DFT results

Crystal & Space group & Functional & Remark & Result \\
\hline
orthorhombic ScHfNi$_2$Ga$_4$ & No. 38 & r2SCAN meta-GGA & metallic, and in good metals electrons carry most of the heat & Pugh ratio (K/G) 1.68; longitudinal wave velocity 5.36 km s⁻¹; transverse sound velocity 3.09 km s⁻¹; v$_m$ 3.43 km s⁻¹; T$_D$ 413 K; κ$_{ph}$,min 1.1 W m-1 K-1 \\
tetragonal BaSrSnBr$_6$ & No. 102 & r²SCAN+rVV10 & - & shortest Sn–Br distance 2.97 Å; shortest Sr–Br distance 3.03 Å; shortest Ba–Br distance 3.16 Å \\